First-principles data

Calculations on Na₂BaS₂ [P-3m1] with r²SCAN+rVV10 yield an energy above hull of 6 meV/atom, a cohesive energy of 3.86 eV/atom and a density of 3.08 g/cm³.
Calculations on Na3Hg2PdO6 [C2/m] with DFT (r2SCAN) yield a net magnetic moment of 0.0 μB per atom.
Calculations on RuRh₅ [Cmmm] with DFT (r2SCAN) yield a reflectance (450 nm) of 77 %, a reflectance (550 nm) of 82 %, a reflectance (633 nm) of 82 % and a reflectance (650 nm) of 82 %.
Calculations on Ba2Sr3Ca4 [C2/m] with DFT (r2SCAN) yield a bulk modulus of 13 GPa.
With r²SCAN+rVV10, we obtain for Sr4Bi2N [I4/mmm] a bulk modulus of 40 GPa.
Calculations on Ti₄Nb₂Ga₃C₃ [C2/c] with DFT (r2SCAN) yield a volume of 14 Å³ per atom.
With r²SCAN+rVV10 shifted to the HSE06 gap, we obtain for NaAg2RhCl8 [P-1] a refractive index at long wavelengths of 2.57, an electronic permittivity of 6.62, a refractive index at 589 nm of 1.91, a birefringence at long wavelengths of 0.670, a birefringence at 589 nm of 0.219 and an onset of direct absorption at 1 per μm of 1.49 eV.
With DFT (r2SCAN), we obtain for SrMg₂Ga₂ [I4/mmm] a permittivity at 633 nm (ε1) of -9.7 and a permittivity at 633 nm (ε2) of 23.